Simulation summary

r²SCAN predicts that Li4SrN2 (I41/amd) has a ν_NQR(⁷Li) of 0.367 MHz and a ⁷Li quadrupolar coupling constant of 0.735 MHz.